Computed values

When a 2D sheet of SbI$_{3}$ is calculated with GGA-PBEsol, the ionization potential is 6.10 eV.
We ran GGA-PBEsol on SnSi3C2Ge2 (Cm) and found that its density of states within about 0.2 eV of the Fermi level is 0.260 states/eV per atom.